Simulation summary

bare monoclinic HfO2(-111), surface Hf atom (bonded to 6 O, and to N of the adsorbate; 0.8 Å below the adsorbate-free surface's top heavy atom) beside intact adsorbed SiH3(NiPr2), coverage 0.76 per nm²
functional: PBEsol ΔSCF on r2SCAN+rVV10 geometries
remark: its lab check passed, but had no case like this; its calibration, in a metal, may not carry over; at best metastable, as a reacted form is lower; less sure for a transition metal in a compound
Hf 4f7/2 binding energy (referenced to the vacuum level of the adsorbate-free surface, calibrated to one measured line): 21.19 eV